Simulation summary

r2SCAN+U run on TmMn2O5 (space group Pbam) finished: K0 = 181 GPa
r2SCAN+rVV10 run on AlSb2S4Br (space group C2/m) finished: K0 = 36 GPa
r2SCAN+rVV10 run on Dy2CuGe4O12 (space group P-1) finished: K0 = 97 GPa
r²SCAN run on Pt4S3Se (space group P-4m2) finished: K0 = 137 GPa